{"compound": "In3AgY2", "space_group": "Fmmm", "method": "r²SCAN", "per-atom electron population of the occupied Y(4d) states": 2.1, "occupied Y 4d band centre relative to E_F [eV]": -1.98, "per-atom electron population of the occupied Ag(4d) states": 9.7, "occupied Ag 4d band centre relative to E_F [eV]": -5.14, "per-atom electron population of the occupied In(5s) states": 1.1, "occupied In 5s band centre relative to E_F [eV]": -6.16}
{"compound": "Y4CNS2", "space_group": "P-3m1", "method": "r²SCAN", "small-sphere absorption in water over the 400–700 nm range [μm²/μm³]": 12, "small-sphere absorption in water over the 700–1350 nm range [μm²/μm³]": 12}
{"compound": "MnWP2O8", "space_group": "P21/m", "method": "r2SCAN+U", "elastic stiffness C11 [GPa]": 80.8, "elastic stiffness C12 [GPa]": 26.3, "elastic stiffness C13 [GPa]": 37.4, "elastic stiffness C22 [GPa]": 163, "elastic stiffness C23 [GPa]": 16.9, "elastic stiffness C33 [GPa]": 91.9}
{"compound": "LaSr2TlS4", "space_group": "P2/m", "method": "r2SCAN+rVV10", "E_hull [meV per atom]": 74, "atomisation energy per atom [eV per atom]": 4.90, "density ρ [g/cm^3]": 4.85, "formation energy with SOC [eV per atom]": -2.033}
{"compound": "SnCuCa2", "space_group": "P4/mmm", "method": "r²SCAN", "Drude plasma energy ħΩ_p [eV]": 5.42, "Fermi velocity v_F (rms) [×10⁵ m/s]": 8.09, "figure of merit ρ_0λ [×10⁻¹⁶ Ω m²]": 14.7, "minimum unscreened plasma frequency [eV]": 3.19, "maximum plasma energy ħω_p [eV]": 6.24, "product of bulk resistivity and mean free path (ρ_0λ) along the optimal axis [×10⁻¹⁶ Ω m²]": 11.0}
{"compound": "palladium(II) disulfate", "space_group": "P21/c", "method": "HSE", "calculated smallest valence-to-conduction band separation at the same k-point [eV]": 3.60}
{"compound": "Sc2Se5O13", "space_group": "P-1", "method": "r2SCAN+rVV10", "in-plane electron effective mass [m_e]": 4.6, "density of states effective mass for electrons [m_e]": 5.6, "300 K effective density of conduction-band states N_C [per cm³]": 3.3e+20, "CB1–CB2 separation [eV]": 0.01, "effective hole mass [m_e]": 2.2, "in-plane hole mass [m_e]": 2.9}
{"compound": "Y6C2AsSe3", "space_group": "C2/m", "method": "r²SCAN", "wavelength of the reflectance dip [nm]": 410, "reflectance at the dip [%]": 26}
{"compound": "ZrLa2O5", "space_group": "Pnma", "method": "r²SCAN", "elastic stiffness C11 [GPa]": 193, "elastic stiffness C12 [GPa]": 106, "elastic stiffness C13 [GPa]": 93.2, "elastic stiffness C22 [GPa]": 261, "elastic stiffness C23 [GPa]": 121, "elastic stiffness C33 [GPa]": 218}
{"compound": "Ga3Zn4MgY2", "space_group": "P-4m2", "method": "r²SCAN", "reflectance (λ = 450 nm) [%]": 53, "reflectance (λ = 550 nm) [%]": 54, "reflectance (λ = 633 nm) [%]": 54, "reflectance (λ = 650 nm) [%]": 55}
{"compound": "AlCa3P3", "space_group": "P21/c", "method": "r²SCAN", "elastic stiffness C46 [GPa]": 1.5}
{"compound": "MnSr2O3Cl", "space_group": "P4/nmm", "method": "r2SCAN+U", "abs(C_Q) for Cl [MHz]": 0.466, "highest nuclear quadrupole resonance frequency of chlorine [MHz]": 0.233}